A Zn atom (neighbours O at 1.95, 2.01 and 2.04 Å; H at 1.59 Å; nearest metal Zn at 2.71 Å; 1.59 Å from the defect) at interstitial H (charge -1; as H on metal; nearest metals Zn at 1.6 Å, Zn at 2.0 Å, In at 2.7 Å, Ga at 2.8 Å and Zn at 3.1 Å) in amorphous InGaZnO4 (cooled at 270 K/ps) was studied in HSE06 on r²SCAN geometries (remark: such values missed their lab check; a learned potential made the glass; usually not the lowest form at this charge; includes a lasting rearrangement of the glass), where its quadrupole coupling C_Q of ⁶⁷Zn equals -22.6 MHz and its field-gradient asymmetry η equals 0.61.